Simulation summary

compound, system, method, enthalpy of solution of Mn substituting for Ti [eV], solution energy of Mn on the Ti site at saturation [eV], ΔV per Mn-for-Ti substitution [Å^3]
C49-titanium disilicide, dilute Mn solute, DFT-PBEsol, 0.12, 1.57, -3.7